First-principles data

| formula | method | remark | result |
|---|---|---|---|
| one platinum atom on an unsupported 1H-MoSe₂ monolayer with a pair of selenium vacancies stacked directly above one another in the two faces | HSE06+rVV10 on r2SCAN+rVV10 geometries | the same calculation in r2SCAN+rVV10 missed its lab check; the top is a crossing of two electronic states | relative energy of the permeation transition state (reference: isolated atom) -4.06 eV; transition-state energy of through-layer migration, adatom on the pristine layer as reference -1.23 eV |
| Mo on free-standing pristine 1L 1H-WSe₂ under +2% biaxial strain (tensile) | r2SCAN+rVV10 | this method missed its lab check; the top is a crossing of two electronic states | relative energy of the permeation transition state (reference: isolated atom) 0.04 eV; energy at the through-sheet saddle point with respect to bulk molybdenum 6.03 eV |
| one Mo atom on defect-free freestanding single-layer 1H-WS₂ | HSE06+rVV10 on r2SCAN+rVV10 geometries | the same calculation in r2SCAN+rVV10 missed its lab check | relative energy of the permeation transition state (reference: isolated atom) 2.07 eV |
| Ti/InSe monolayer with one upper-face Se monovacancy (one Ti atom, no substrate) | HSE06+rVV10 on r2SCAN+rVV10 geometries | the same calculation in r2SCAN+rVV10 missed its lab check | relative energy of the permeation transition state (reference: isolated atom) -2.69 eV; transition-state energy of through-layer migration, adatom on the pristine layer as reference -1.20 eV |